Calculations on Ba<sub>2</sub>NiFe<sub>10</sub>Sn<sub>2</sub>O<sub>22</sub> (space group P-3m1, trigonal) with r2SCAN+U yield an E<sub>hull</sub> of 0.0 meV atom⁻¹, a density of 5.63 g/cm^3 and an E<sub>form</sub> (SOC) of -1.916 eV/atom.

Calculations on Co<sub>4</sub>GeN (space group C2/c, monoclinic) with r²SCAN yield an absolute value of the nuclear quadrupole coupling constant of nitrogen of 0.567 MHz and a maximum nitrogen nuclear quadrupole resonance (NQR) frequency of 0.510 MHz.

Calculations on Hf<sub>2</sub>TaNbGe<sub>2</sub> (space group Immm, orthorhombic) with r²SCAN yield an interband ε<sub>2</sub> at 3 eV of 15 and an interband ε<sub>2</sub> at 5 eV of 10.

Calculations on Ba4Zn3Si5 (space group P-6m2) with r²SCAN yield a real part ε<sub>1</sub> of the complex permittivity for 633 nm light of 3.6 and an imaginary part of the relative permittivity at 633 nm of 9.7.